Compound	Symmetry	Case	Theory	E_strain [meV per atom]	Mean in-plane stress (negative in compression) [GPa]
tetragonal Pb3CdSSe3	P4mm	(001) biaxial strain, ε = +1%	WC	2.448	1.411
monoclinic Pd3Co2In2	C2/m	+3% (100) biaxial strain, out-of-plane dimension fixed	PET-OMat-S (machine-learned potential)	21.83	6.867